Relaxed structures from a DFT study of Pd at the coincidence interface of Cu(001) with TiN(001)

They can include metastable forms and reference structures, such as a clean host or a free molecule. Learned potentials proposed many of the starting structures, and made any amorphous part.

A periodic cell (Cu104N36PdTi36), relaxed in r2SCAN with the first 31 atoms held:
177
Lattice="-7.5849 5.0566 0 -5.0566 -7.5849 0 3.7924 -2.5283 23.6599" pbc="T T T"
Ti -2.956 -7.203 19.231
Ti -5.434 -5.484 19.231
N -3.381 -5.057 19.236
Ti -1.305 -4.626 19.229
Ti -8.009 -3.838 19.235
Ti -3.754 -2.96 19.229
N -1.678 -2.529 19.236
Ti 0.374 -2.102 19.231
N 2.525 -1.682 19.234
Ti -2.104 -0.383 19.231
N -0.001 -0.001 19.191
Ti -4.635 1.309 19.235
N -2.529 1.681 19.234
N -0.866 -6.723 19.313
N 0.861 -4.191 19.315
N -5.921 -3.395 19.315
Ti -6.322 -1.265 19.269
N -4.193 -0.863 19.313
Cu -1.182 -6.408 21.412
Cu 1.172 -3.877 21.412
Cu -6.232 -3.709 21.412
Cu -3.877 -1.178 21.412
Cu -6.346 -6.317 21.674
Cu -3.788 -6.297 21.678
Cu -1.272 -1.289 21.678
Cu 1.286 -1.269 21.674
Cu -1.25 -8.886 21.751
Cu -3.756 -3.778 21.751
Cu -1.303 -3.808 21.751
Cu -3.809 1.3 21.751
Cu -6.322 -1.265 21.855
Cu -5.065 -6.333 1.546
Cu -10.116 -3.803 1.536
Cu -7.591 -3.795 1.538
Cu -5.053 1.254 1.538
Cu -2.527 1.263 1.537
Cu -7.574 3.792 1.545
Cu -5.049 -3.809 1.561
Cu -2.528 -3.8 1.556
Cu -10.101 -1.264 1.562
Cu -7.586 -1.283 1.553
Cu -5.058 -1.259 1.553
Cu -2.54 -1.278 1.562
Cu -7.591 1.267 1.561
Cu -6.327 -5.067 3.323
Cu -3.791 -5.075 3.347
Cu -8.858 -2.551 3.346
Cu -11.368 -2.535 3.337
Cu -6.324 -2.54 3.336
Cu -3.794 -2.537 3.346
Cu -1.26 -2.53 3.345
Cu -8.846 -0.012 3.349
Cu -6.322 -0.007 3.337
Cu -3.785 0.004 3.341
Cu -1.267 -0.012 3.332
Cu -6.312 2.522 3.325
Cu -3.793 2.521 3.326
Cu -5.069 -6.335 5.112
Cu -10.111 -3.83 5.143
Cu -7.59 -3.826 5.125
Cu -5.076 -3.818 5.11
Cu -2.525 -3.805 5.118
Cu -10.121 -1.295 5.148
Cu -7.591 -1.288 5.118
Cu -5.057 -1.269 5.105
Cu -2.514 -1.261 5.131
Cu 0.023 -1.272 5.113
Cu -7.562 1.268 5.114
Cu -5.053 1.276 5.121
Cu -2.524 1.279 5.127
Cu -3.815 -7.668 6.925
Cu -3.858 -5.092 6.89
Cu -8.843 -2.6 6.901
Cu -6.318 -2.56 6.88
Cu -3.803 -2.559 6.859
Cu -1.195 -2.506 6.89
Cu -8.828 0.013 6.867
Cu -6.321 0 6.885
Cu -3.8 0.027 6.858
Cu -1.244 0.057 6.9
Cu -6.348 -5.066 6.988
Cu -6.285 2.499 6.992
Cu -3.773 2.497 7.008
Cu -2.543 -6.402 8.493
Cu -2.519 -3.796 8.531
Cu -2.528 -1.162 8.486
Cu -5.065 -1.39 8.617
Cu -7.58 -1.178 8.624
Cu -7.533 -3.695 8.711
Cu -5.03 1.078 8.705
Cu -5.108 -6.346 8.774
Cu -5.022 -3.861 8.818
Cu -0.012 -1.246 8.775
Cu -7.591 1.319 8.827
Pd -10.053 -4.006 9.156
Cu -2.607 1.481 9.19
Cu -3.365 -5.142 10.272
Cu -1.703 -2.429 10.268
Cu -6.336 -2.487 10.436
Cu -8.903 -1.993 10.409
Cu -3.754 -0.523 10.386
Cu -6.307 -0.061 10.44
Cu -3.83 -7.464 10.601
Cu -1.3 -0.079 10.585
Cu -5.696 -5.24 10.959
Cu -1.074 -4.64 10.992
Cu -3.984 -2.933 10.995
Cu 0.62 -2.346 10.966
Cu -8.018 -4.153 11.054
Cu -4.629 1.622 11.052
Ti -5.063 -7.579 12.997
N -2.964 -7.167 12.972
N -5.49 -5.465 12.985
Ti -3.366 -5.096 12.957
N -1.256 -4.639 12.985
Ti -10.126 -4.133 12.998
N -8.018 -3.789 13.011
Ti -5.917 -3.346 13.02
N -3.803 -2.941 12.984
Ti -1.693 -2.483 12.955
N 0.431 -2.112 12.981
Ti -8.375 -1.673 12.987
N -6.322 -1.261 13.02
Ti -4.266 -0.844 12.979
N -2.094 -0.413 12.972
Ti -6.729 0.821 13.024
N -4.627 1.268 13.01
Ti -2.519 1.611 13.003
N -3.371 -5.055 15.017
N -10.117 -4.208 15.032
N -1.689 -2.527 15.017
N -4.218 -0.844 15.05
N -0.002 0.002 15.027
N -2.528 1.684 15.034
Ti -2.941 -7.15 15.083
Ti -5.477 -5.47 15.067
Ti -1.274 -4.629 15.066
Ti -8.012 -3.797 15.071
N -5.901 -3.37 15.06
Ti -3.788 -2.951 15.063
Ti 0.417 -2.11 15.065
N -8.427 -1.681 15.052
Ti -6.321 -1.262 15.117
Ti -2.119 -0.43 15.083
N -6.743 0.845 15.061
Ti -4.634 1.274 15.072
Ti -2.534 -9.262 17.157
N -2.949 -7.163 17.192
Ti -0.838 -6.739 17.187
N -5.476 -5.475 17.185
Ti -3.367 -5.064 17.158
N -1.264 -4.633 17.189
Ti 0.841 -4.22 17.182
N -8.005 -3.791 17.198
Ti -5.901 -3.364 17.185
N -3.795 -2.95 17.189
Ti -1.693 -2.519 17.158
N 0.416 -2.108 17.185
N -6.322 -1.264 17.236
Ti -4.22 -0.845 17.188
N -2.111 -0.421 17.192
Ti -0.002 0 17.155
N -4.64 1.265 17.198
Ti -2.526 1.677 17.157
Cu -2.513 -7.564 23.394
Cu 0.004 -7.614 23.433
Cu -2.507 -5.09 23.436
Cu -0.027 -5.064 23.431
Cu -7.552 -5.037 23.431
Cu -5.08 -5.046 23.394
Cu 2.493 -2.555 23.431
Cu -5.032 -2.529 23.431
Cu -2.551 -2.503 23.438
Cu 0.022 -2.546 23.395
Cu -5.061 0.021 23.433
Cu -2.546 -0.029 23.393
Cu -0.001 -0.004 23.419

A periodic cell (Cu104N36PdTi36), relaxed in r2SCAN with the first 31 atoms held:
177
Lattice="-7.5849 5.0566 0 -5.0566 -7.5849 0 3.7924 -2.5283 23.6599" pbc="T T T"
Ti -2.956 -7.203 19.231
Ti -5.434 -5.484 19.231
N -3.381 -5.057 19.236
Ti -1.305 -4.626 19.229
Ti -8.009 -3.838 19.235
Ti -3.754 -2.96 19.229
N -1.678 -2.529 19.236
Ti 0.374 -2.102 19.231
N 2.525 -1.682 19.234
Ti -2.104 -0.383 19.231
N -0.001 -0.001 19.191
Ti -4.635 1.309 19.235
N -2.529 1.681 19.234
N -0.866 -6.723 19.313
N 0.861 -4.191 19.315
N -5.921 -3.395 19.315
Ti -6.322 -1.265 19.269
N -4.193 -0.863 19.313
Cu -1.182 -6.408 21.412
Cu 1.172 -3.877 21.412
Cu -6.232 -3.709 21.412
Cu -3.877 -1.178 21.412
Cu -6.346 -6.317 21.674
Cu -3.788 -6.297 21.678
Cu -1.272 -1.289 21.678
Cu 1.286 -1.269 21.674
Cu -1.25 -8.886 21.751
Cu -3.756 -3.778 21.751
Cu -1.303 -3.808 21.751
Cu -3.809 1.3 21.751
Cu -6.322 -1.265 21.855
Cu -5.08 -6.334 1.542
Cu -10.129 -3.805 1.536
Cu -7.602 -3.796 1.537
Cu -5.065 1.253 1.538
Cu -2.539 1.261 1.535
Cu -7.589 3.79 1.544
Cu -5.062 -3.809 1.562
Cu -2.542 -3.8 1.557
Cu -10.114 -1.264 1.562
Cu -7.596 -1.283 1.552
Cu -5.069 -1.26 1.553
Cu -2.554 -1.279 1.56
Cu -7.604 1.267 1.561
Cu -6.347 -5.07 3.322
Cu -3.814 -5.077 3.346
Cu -8.875 -2.551 3.34
Cu -11.392 -2.536 3.333
Cu -6.339 -2.541 3.337
Cu -3.812 -2.536 3.349
Cu -1.283 -2.531 3.346
Cu -8.863 -0.012 3.346
Cu -6.336 -0.007 3.337
Cu -3.803 0.002 3.344
Cu -1.289 -0.014 3.331
Cu -6.331 2.522 3.324
Cu -3.81 2.517 3.323
Cu -5.104 -6.34 5.112
Cu -10.137 -3.83 5.129
Cu -7.615 -3.831 5.117
Cu -5.101 -3.823 5.109
Cu -2.551 -3.809 5.118
Cu -10.148 -1.294 5.135
Cu -7.609 -1.287 5.109
Cu -5.076 -1.266 5.115
Cu -2.539 -1.259 5.141
Cu -0.008 -1.275 5.112
Cu -7.585 1.269 5.11
Cu -5.073 1.277 5.124
Cu -2.55 1.275 5.133
Cu -3.85 -7.663 6.901
Cu -3.895 -5.111 6.892
Cu -8.871 -2.598 6.878
Cu -6.357 -2.572 6.873
Cu -3.833 -2.569 6.856
Cu -1.222 -2.518 6.89
Cu -8.861 -0.001 6.856
Cu -6.351 0.012 6.876
Cu -3.818 0.04 6.886
Cu -1.275 0.047 6.923
Cu -6.385 -5.072 6.992
Cu -6.309 2.522 6.996
Cu -3.819 2.519 7.012
Cu -2.571 -6.447 8.483
Cu -2.557 -3.829 8.518
Cu -2.559 -1.21 8.5
Cu -5.115 -1.373 8.57
Cu -7.612 -1.183 8.613
Cu -7.605 -3.695 8.715
Cu -5.087 1.143 8.704
Cu -5.143 -6.357 8.798
Cu -5.053 -3.86 8.804
Cu 0.001 -1.253 8.777
Cu -7.628 1.304 8.8
Cu -2.653 1.458 9.101
Cu -10.039 -4.037 9.169
Cu -1.688 -2.512 10.25
Cu -3.378 -5.184 10.27
Cu -6.344 -2.475 10.421
Cu -8.921 -2.032 10.386
Cu -3.867 -0.547 10.357
Cu -6.335 -0.039 10.42
Cu -3.776 -7.539 10.529
Pd -1.364 -0.091 10.746
Cu -5.7 -5.119 10.947
Cu 0.651 -2.385 10.94
Cu -1.089 -4.693 11
Cu -3.985 -2.96 10.982
Cu -4.615 1.625 11.043
Cu -8.029 -4.151 11.054
Ti -5.011 -7.575 12.99
N -2.954 -7.166 12.982
N -5.471 -5.459 12.986
Ti -3.36 -5.085 12.964
N -1.246 -4.638 12.987
Ti -10.115 -4.142 13.004
N -8.005 -3.788 13.015
Ti -5.908 -3.337 13.025
N -3.787 -2.933 12.978
Ti -1.676 -2.48 12.956
N 0.446 -2.114 12.975
Ti -8.373 -1.682 12.99
N -6.314 -1.263 13.022
Ti -4.258 -0.846 12.977
N -2.089 -0.414 12.98
Ti -6.72 0.819 13.018
N -4.61 1.263 13.007
Ti -2.501 1.624 13.006
N -5.049 -7.583 15.024
N -7.574 -5.901 15.034
N -3.361 -5.052 15.02
N -10.108 -4.21 15.036
N -1.68 -2.525 15.015
N -4.21 -0.843 15.048
Ti -2.931 -7.149 15.092
Ti -5.466 -5.467 15.069
Ti -1.266 -4.627 15.064
Ti -8.003 -3.8 15.074
N -5.893 -3.369 15.063
Ti -3.779 -2.946 15.064
Ti 0.427 -2.112 15.065
N -8.419 -1.681 15.054
Ti -6.316 -1.26 15.119
Ti -2.109 -0.428 15.088
N -6.735 0.845 15.059
Ti -4.625 1.269 15.071
Ti -2.531 -9.264 17.158
Ti -5.053 -7.585 17.156
N -2.945 -7.164 17.195
Ti -0.836 -6.739 17.186
N -5.472 -5.475 17.188
Ti -3.364 -5.062 17.157
N -1.261 -4.633 17.189
Ti 0.846 -4.219 17.184
N -8.001 -3.79 17.2
Ti -5.896 -3.362 17.185
N -3.791 -2.949 17.19
Ti -1.689 -2.519 17.158
N 0.42 -2.108 17.185
N -6.319 -1.263 17.237
Ti -4.218 -0.846 17.189
N -2.107 -0.42 17.189
N -4.636 1.264 17.198
Ti -2.522 1.676 17.158
Cu -2.52 -7.564 23.394
Cu -0.003 -7.613 23.432
Cu -2.513 -5.089 23.437
Cu -0.034 -5.065 23.43
Cu -7.559 -5.039 23.433
Cu -5.087 -5.045 23.394
Cu 2.486 -2.557 23.428
Cu -5.039 -2.53 23.432
Cu -2.558 -2.503 23.436
Cu 0.015 -2.547 23.395
Cu -5.068 0.02 23.433
Cu -2.552 -0.029 23.392
Cu -0.008 -0.004 23.419

A periodic cell (Cu104N36PdTi36), relaxed in r2SCAN with the first 31 atoms held:
177
Lattice="-7.5849 5.0566 0 -5.0566 -7.5849 0 3.7924 -2.5283 23.6599" pbc="T T T"
Ti -2.956 -7.203 19.231
Ti -5.434 -5.484 19.231
N -3.381 -5.057 19.236
Ti -1.305 -4.626 19.229
Ti -8.009 -3.838 19.235
Ti -3.754 -2.96 19.229
N -1.678 -2.529 19.236
Ti 0.374 -2.102 19.231
N 2.525 -1.682 19.234
Ti -2.104 -0.383 19.231
N -0.001 -0.001 19.191
Ti -4.635 1.309 19.235
N -2.529 1.681 19.234
N -0.866 -6.723 19.313
N 0.861 -4.191 19.315
N -5.921 -3.395 19.315
Ti -6.322 -1.265 19.269
N -4.193 -0.863 19.313
Cu -1.182 -6.408 21.412
Cu 1.172 -3.877 21.412
Cu -6.232 -3.709 21.412
Cu -3.877 -1.178 21.412
Cu -6.346 -6.317 21.674
Cu -3.788 -6.297 21.678
Cu -1.272 -1.289 21.678
Cu 1.286 -1.269 21.674
Cu -1.25 -8.886 21.751
Cu -3.756 -3.778 21.751
Cu -1.303 -3.808 21.751
Cu -3.809 1.3 21.751
Cu -6.322 -1.265 21.855
Cu -5.062 -6.324 1.542
Cu -10.111 -3.795 1.533
Cu -7.585 -3.785 1.534
Cu -7.578 -1.273 1.55
Cu -5.053 -1.25 1.549
Cu -5.047 1.262 1.534
Cu -2.522 1.271 1.533
Cu -7.572 3.801 1.542
Cu -5.045 -3.798 1.557
Cu -2.524 -3.789 1.553
Cu -10.097 -1.254 1.558
Cu -2.536 -1.268 1.558
Cu -7.587 1.275 1.559
Cu -8.84 -5.053 3.319
Cu -6.321 -5.053 3.316
Cu -3.786 -5.059 3.339
Cu -11.364 -2.52 3.329
Cu -8.848 -2.536 3.337
Cu -6.314 -2.525 3.334
Cu -3.789 -2.52 3.345
Cu -1.258 -2.515 3.34
Cu -8.839 0.002 3.341
Cu -6.31 0.006 3.334
Cu -3.777 0.016 3.339
Cu -1.263 0.002 3.331
Cu -6.305 2.533 3.317
Cu -5.063 -6.311 5.101
Cu -10.1 -3.814 5.122
Cu -7.577 -3.81 5.115
Cu -5.069 -3.801 5.107
Cu -2.52 -3.788 5.11
Cu -10.113 -1.273 5.132
Cu -7.577 -1.267 5.107
Cu 0.029 -1.26 5.1
Cu -5.045 -1.248 5.114
Cu -2.509 -1.243 5.137
Cu -7.555 1.284 5.102
Cu -5.039 1.295 5.115
Cu -2.515 1.299 5.127
Cu -3.802 -7.644 6.885
Cu -3.847 -5.075 6.888
Cu -8.824 -2.579 6.867
Cu -3.798 -2.551 6.861
Cu -6.31 -2.54 6.88
Cu -1.183 -2.504 6.877
Cu -8.83 0.029 6.858
Cu -6.313 0.038 6.874
Cu -3.785 0.067 6.87
Cu -1.22 0.079 6.89
Cu -8.826 -5.043 7.018
Cu -6.344 -5.04 6.994
Cu -6.263 2.533 6.98
Cu -2.484 -1.168 8.442
Cu -2.522 -6.436 8.468
Cu -2.525 -3.796 8.552
Cu -5.066 -1.335 8.584
Cu -7.569 -1.15 8.601
Cu -7.563 -3.645 8.723
Cu 0.073 -1.244 8.749
Cu -5.031 1.176 8.697
Cu -5.066 -6.331 8.752
Cu -5.029 -3.839 8.827
Cu -7.61 1.345 8.802
Cu -10 -3.992 9.146
Cu -2.569 1.531 9.164
Cu -3.357 -5.214 10.257
Cu -1.7 -2.399 10.268
Cu -6.297 -2.421 10.443
Cu -8.875 -1.986 10.379
Cu -6.339 0.02 10.406
Pd -3.729 -0.524 10.482
Cu -1.192 -0.057 10.51
Cu -3.743 -7.541 10.565
Cu -5.691 -5.217 10.951
Cu -1.101 -4.62 10.992
Cu -3.965 -3.053 11.016
Cu 0.607 -2.337 10.964
Cu -4.665 1.742 11.028
Cu -7.989 -4.115 11.058
N -2.97 -7.172 12.972
N -5.494 -5.478 12.978
Ti -3.367 -5.105 12.959
N -1.257 -4.646 12.986
Ti -10.13 -4.132 13.006
N -8.02 -3.792 13.016
Ti -5.92 -3.355 13.026
N -3.804 -2.952 13.001
Ti -1.698 -2.485 12.962
N 0.425 -2.118 12.987
Ti -8.378 -1.678 12.981
N -6.324 -1.272 13.021
Ti -4.271 -0.869 12.967
N -2.093 -0.422 12.997
Ti -0.008 -0.001 12.99
Ti -6.723 0.817 13.018
N -4.634 1.262 13.005
Ti -2.532 1.596 12.993
N -3.374 -5.061 15.019
N -1.691 -2.533 15.021
N -0.004 -0.003 15.026
N -2.532 1.678 15.031
N -5.063 3.372 15.037
Ti -2.943 -7.154 15.085
Ti -5.483 -5.48 15.062
Ti -1.273 -4.635 15.064
Ti -8.015 -3.803 15.07
N -5.904 -3.378 15.063
Ti -3.789 -2.96 15.072
Ti 0.414 -2.112 15.064
N -8.428 -1.685 15.05
Ti -6.325 -1.267 15.122
N -4.222 -0.849 15.051
Ti -2.124 -0.434 15.09
N -6.745 0.841 15.059
Ti -4.635 1.268 15.072
Ti -2.535 -9.264 17.158
N -2.95 -7.165 17.193
Ti -0.839 -6.741 17.188
N -5.477 -5.478 17.185
Ti -3.367 -5.068 17.158
N -1.265 -4.635 17.189
Ti 0.842 -4.222 17.183
N -8.006 -3.793 17.198
Ti -5.903 -3.367 17.184
N -3.796 -2.952 17.192
Ti -1.694 -2.522 17.16
N 0.415 -2.11 17.186
N -6.323 -1.266 17.237
Ti -4.223 -0.847 17.192
N -2.113 -0.423 17.195
Ti -0.003 -0.001 17.156
N -4.641 1.263 17.199
Ti -2.528 1.673 17.157
Cu -5.055 -7.584 23.418
Cu -2.511 -7.559 23.392
Cu 0.005 -7.609 23.431
Cu -2.504 -5.086 23.434
Cu -0.024 -5.058 23.429
Cu -7.549 -5.032 23.429
Cu -5.079 -5.041 23.393
Cu 2.495 -2.551 23.429
Cu -5.029 -2.523 23.429
Cu -2.549 -2.498 23.435
Cu 0.024 -2.542 23.392
Cu -5.059 0.025 23.431
Cu -2.544 -0.024 23.392

A periodic cell (Cu104N36PdTi36), relaxed in r2SCAN with the first 31 atoms held:
177
Lattice="-7.5849 5.0566 0 -5.0566 -7.5849 0 3.7924 -2.5283 23.6599" pbc="T T T"
Ti -2.956 -7.203 19.231
Ti -5.434 -5.484 19.231
N -3.381 -5.057 19.236
Ti -1.305 -4.626 19.229
Ti -8.009 -3.838 19.235
Ti -3.754 -2.96 19.229
N -1.678 -2.529 19.236
Ti 0.374 -2.102 19.231
N 2.525 -1.682 19.234
Ti -2.104 -0.383 19.231
N -0.001 -0.001 19.191
Ti -4.635 1.309 19.235
N -2.529 1.681 19.234
N -0.866 -6.723 19.313
N 0.861 -4.191 19.315
N -5.921 -3.395 19.315
Ti -6.322 -1.265 19.269
N -4.193 -0.863 19.313
Cu -1.182 -6.408 21.412
Cu 1.172 -3.877 21.412
Cu -6.232 -3.709 21.412
Cu -3.877 -1.178 21.412
Cu -6.346 -6.317 21.674
Cu -3.788 -6.297 21.678
Cu -1.272 -1.289 21.678
Cu 1.286 -1.269 21.674
Cu -1.25 -8.886 21.751
Cu -3.756 -3.778 21.751
Cu -1.303 -3.808 21.751
Cu -3.809 1.3 21.751
Cu -6.322 -1.265 21.855
Cu -5.057 -6.338 1.545
Cu -10.107 -3.809 1.536
Cu -7.581 -3.8 1.538
Cu -5.042 1.247 1.536
Cu -2.518 1.257 1.536
Cu -7.567 3.785 1.543
Cu -5.04 -3.812 1.56
Cu -2.519 -3.804 1.555
Cu -10.091 -1.269 1.561
Cu -7.574 -1.289 1.551
Cu -5.049 -1.266 1.553
Cu -2.531 -1.284 1.561
Cu -7.583 1.26 1.559
Cu -6.314 -5.074 3.322
Cu -3.778 -5.08 3.342
Cu -8.84 -2.557 3.342
Cu -11.358 -2.544 3.331
Cu -6.308 -2.548 3.341
Cu -3.779 -2.543 3.346
Cu -1.248 -2.539 3.344
Cu -8.828 -0.02 3.346
Cu -6.305 -0.016 3.336
Cu -3.772 -0.007 3.341
Cu -1.256 -0.021 3.332
Cu -6.301 2.51 3.32
Cu -3.78 2.51 3.323
Cu -5.054 -6.342 5.103
Cu -10.097 -3.844 5.126
Cu -7.574 -3.842 5.123
Cu -5.053 -3.829 5.11
Cu -2.504 -3.814 5.112
Cu -10.102 -1.3 5.131
Cu -7.564 -1.294 5.119
Cu -5.032 -1.279 5.114
Cu -2.496 -1.273 5.14
Cu 0.037 -1.29 5.108
Cu -7.545 1.255 5.117
Cu -5.035 1.264 5.119
Cu -2.513 1.266 5.125
Cu -3.789 -7.676 6.895
Cu -3.824 -5.111 6.885
Cu -8.829 -2.609 6.864
Cu -6.284 -2.583 6.881
Cu -3.765 -2.578 6.863
Cu -1.167 -2.534 6.906
Cu -8.818 0.002 6.87
Cu -6.287 -0.005 6.885
Cu -3.78 0.03 6.879
Cu -1.211 0.037 6.887
Cu -6.344 -5.09 6.975
Cu -6.26 2.492 6.998
Cu -3.791 2.489 7.024
Cu -2.515 -6.454 8.493
Cu -2.478 -1.167 8.475
Cu -2.498 -3.812 8.575
Cu -4.996 -1.411 8.628
Cu -7.54 -1.236 8.552
Cu -5.071 -6.376 8.75
Cu -7.593 -3.728 8.681
Cu -5.048 1.096 8.743
Cu -5.005 -3.901 8.757
Cu 0.092 -1.274 8.762
Cu -7.577 1.276 8.843
Cu -10.004 -4.052 9.196
Cu -2.592 1.46 9.158
Cu -3.428 -5.197 10.249
Cu -1.641 -2.385 10.263
Cu -6.288 -2.653 10.372
Cu -8.826 -1.984 10.377
Cu -3.658 -0.503 10.398
Cu -1.2 -0.059 10.526
Cu -3.713 -7.535 10.584
Pd -6.339 -0.19 10.595
Cu -5.739 -5.212 10.932
Cu -1.216 -4.607 11.005
Cu -8.054 -4.155 11.049
Cu -3.918 -2.944 10.965
Cu 0.669 -2.34 10.959
Cu -4.601 1.633 11.058
N -2.974 -7.162 12.968
N -5.496 -5.463 12.973
Ti -3.381 -5.094 12.958
N -1.267 -4.631 12.998
Ti -10.126 -4.131 13.007
N -8.024 -3.778 13.01
Ti -5.919 -3.337 13.007
N -3.815 -2.932 12.973
Ti -1.706 -2.475 12.962
N 0.424 -2.116 12.981
Ti -8.383 -1.665 12.98
N -6.327 -1.259 13.028
Ti -4.273 -0.837 12.991
N -2.104 -0.41 12.982
Ti -0.009 0.002 12.988
Ti -6.748 0.849 13.022
N -4.63 1.272 13.024
Ti -2.519 1.612 13.002
N -3.378 -5.051 15.016
N -10.121 -4.204 15.037
N -1.697 -2.523 15.02
N -0.007 0.004 15.023
N -2.531 1.688 15.034
Ti -2.946 -7.147 15.081
Ti -5.483 -5.468 15.064
Ti -1.283 -4.627 15.07
Ti -8.013 -3.791 15.069
N -5.906 -3.368 15.056
Ti -3.796 -2.948 15.065
Ti 0.411 -2.105 15.072
N -8.433 -1.677 15.051
Ti -6.329 -1.258 15.123
N -4.225 -0.84 15.053
Ti -2.124 -0.426 15.086
N -6.749 0.85 15.062
Ti -4.635 1.279 15.075
Ti -2.536 -9.26 17.158
N -2.951 -7.162 17.192
Ti -0.84 -6.739 17.188
N -5.478 -5.474 17.185
Ti -3.371 -5.063 17.156
N -1.267 -4.632 17.191
Ti 0.839 -4.218 17.185
N -8.007 -3.789 17.198
Ti -5.903 -3.363 17.184
N -3.798 -2.949 17.189
Ti -1.697 -2.517 17.158
N 0.414 -2.106 17.187
N -6.325 -1.262 17.237
Ti -4.224 -0.844 17.186
N -2.114 -0.419 17.194
Ti -0.003 0 17.154
N -4.642 1.267 17.201
Ti -2.526 1.679 17.158
Cu -2.509 -7.566 23.394
Cu 0.008 -7.617 23.432
Cu -2.502 -5.094 23.434
Cu -0.022 -5.065 23.43
Cu -7.547 -5.039 23.431
Cu -5.076 -5.048 23.395
Cu 0.027 -2.55 23.394
Cu 2.497 -2.558 23.431
Cu -5.028 -2.531 23.43
Cu -2.546 -2.506 23.437
Cu -5.056 0.017 23.432
Cu -2.541 -0.032 23.393
Cu 0.004 -0.006 23.418
